Calculated properties

thermal ALD of Mo on Mo(110) from MoOCl3, then SiH(CH3)3, doses: 10 Pa for 2 s then 100 Pa for 10 s, with 5 s purges / a mean-field microkinetic model on r2SCAN+rVV10//rev-vdW-DF2 (worse than guessing on published processes) (remark: this model missed its lab check; saturation is unsure, as dense layers rebuild the surface; no growth of Mo, with solid C favoured; that may be false, as this functional puts deposition too far uphill) / net Mo gain per ALD cycle at a substrate temperature of 100 °C: 0.00 atoms/nm² / net Mo gain per ALD cycle at a substrate temperature of 300 °C: 0.00 atoms/nm²